Calculated properties

Task: estimate the PET-OMat-S (machine-learned potential) result for tetragonal intermetallic Ni₆GaAl in P4/mmm, #123 (-1.5% biaxial strain in the (001) plane).
Answer: volume per atom 11.2 Å³ per atom

Q: What does DFT (PBEsol) give for YInN2 in R-3m?
A: The volume per atom is 13.4 Å³ per atom.